HfO2 (Pca2_1, no. 29), C_O-Ti_Hf pair, charge -1, spin 1/2, on the O site with 3 Hf at a mean 2.10 Å, about C1 symmetry, nucleus: O with 3 Hf at 2.04 to 2.14 Å, 2.73 Å from the atom with the most spin by HSE06 (remark: this charge is never the stable one; the electron may be partly the host's own) => ¹⁷O HFC principal value Aii (lowest in magnitude) -11.3 MHz, ¹⁷O principal hyperfine coupling constant (middle by magnitude) -11.3 MHz, principal component of A(¹⁷O) with the largest absolute value -29.3 MHz, A_iso^core(¹⁷O) 4.74 MHz
α-Al2O3 (R-3c), Se on O's site, charge +1, spin 1/2, about C2 symmetry, nucleus: O with 4 Al at 1.83 to 2.11 Å, 2.77 Å from the atom with the most spin, mean of 2 alike by HSE06 (remark: this charge is never the stable one) => ¹⁷O HFC principal value Aii (lowest in magnitude) -3.12 MHz, ¹⁷O principal hyperfine coupling constant (middle by magnitude) -3.30 MHz, principal component of A(¹⁷O) with the largest absolute value -11.2 MHz, A_iso^core(¹⁷O) 1.79 MHz
monoclinic O2Zr, C_O-Si_Zr pair, charge +3, spin 1/2, on the O site with 3 Zr at a mean 2.09 Å, about C1 symmetry, nucleus: O with 1 C at 1.33 Å and 2 Zr at 2.13 to 2.35 Å, 1.33 Å from the atom with the most spin by HSE06 => ¹⁷O HFC principal value Aii (lowest in magnitude) 3.24 MHz, ¹⁷O principal hyperfine coupling constant (middle by magnitude) 4.46 MHz, principal component of A(¹⁷O) with the largest absolute value -60.3 MHz, A_iso^core(¹⁷O) 16.5 MHz